Simulation summary

Q: What does r2SCAN on HSE06 geometries give for the H_i–Ca_Al pair in wurtzite AlN (P63mc) (charge -1, spin 1/2, about Cs symmetry, nucleus: N with 4 Al at 1.90 to 1.94 Å, 2.29 Å from the atom with the most spin) (remark: this charge is never the stable one; in a test radical the isotropic part was over 25% off the all-electron value)?
A: The ¹⁴N Fermi contact hyperfine constant is 11.7 MHz and the ¹⁴N dipolar HFCC A_dip (A∥ = A_iso + 2A_dip) is 3.39 MHz.

Q: What does HSE06-D3(BJ)//r2SCAN+rVV10 give for the reaction Sc* + F* + SiI4(g) → ScI* + SiFI3(g) at a top Sc atom (originally bonded to 6 F) on hexacoordinate site on the (100) face of ScF3 (1.62 nm² surface cell) (remark: not checked against measurements)?
A: The ΔE_uptake of the ligand is -0.30 eV.

Q: What does DFT-r2SCAN give for the H_i–Vac_B pair in h-BN (defect charge -2, lattice constants taken from experiment)?
A: The Bader charge of one N atom 1.3 Å from the defect center is -2.04 e, the Bader charge of one N atom 1.5 Å from the defect center is -2.12 e, the Bader charge of one N atom 2.1 Å from the defect center is -2.17 e, the q_Bader(B) averaged over 2 atoms 2.3 Å from the defect center is 2.21 e, the Bader charge of one B atom 2.4 Å from the defect center is 2.20 e and the Bader charge of one B atom 2.6 Å from the defect center is 2.20 e.

Task: estimate the r2SCAN+rVV10 result for the reaction Mg-O-H* + SiH3(NiPr2) → Mg-O-SiH3* + HNiPr2 (next cycle's ligand exchange; following O-H* + MgCp2 → O-Mg(C5H5)* + CpH and then O-Mg(C5H5)* + H2O → O-Mg(OH)* + CpH; the grafted Mg is bonded to two O and one OH of the surface) on α-cristobalite SiO2(101) slab with 4.9 single Si–OH groups per square nanometer of surface (1.63 nm² supercell) (remark: includes a rearrangement of the surface; the reference surface relaxed to a lower form; the starting fragment isn't quite the equation's; the surface rearranged as it relaxed).
Answer: zero-point energy correction to the adsorption energy before reaction -0.01 eV